Simulation summary

At the r²SCAN level, BiSnEuNa (space group Amm2, no. 38) shows a maximum magnetic moment on an individual atom of 6.92 μ_B, a spontaneous magnetization of 0.00 T, a magnitude of the spin polarization at the Fermi level of 0.0 % and an energy change from FM to the most stable non-FM ordering of -6 meV per magnetic atom.

At the r²SCAN level, WRuCsO6 (space group Imma, no. 74) shows a maximum magnetic moment on an individual atom of 1.37 μ_B, a spontaneous magnetization of 0.00 T and an energy change from FM to the most stable non-FM ordering of -54.5 meV per magnetic atom.

At the r²SCAN level, ScTi3B5O (space group Cmcm) shows a maximum magnetic moment on an individual atom of 0.06 μ_B, a spontaneous magnetization of 0.02 T and a magnitude of the spin polarization at the Fermi level of 12 %.

At the r2SCAN+U level, BaLu2NiO5 (space group Immm) shows a maximum magnetic moment on an individual atom of 1.60 μ_B, a spontaneous magnetization of 0.00 T and an energy change from FM to the most stable non-FM ordering of -60 meV per magnetic atom.